tetragonal TiPdIn2 [P4/mmm] was studied in r²SCAN, where its mean net atomic charge of Ti from Bader analysis equals 0.87 e, its mean net atomic charge of Pd from Bader analysis equals -0.63 e and its mean net atomic charge of In from Bader analysis equals -0.12 e.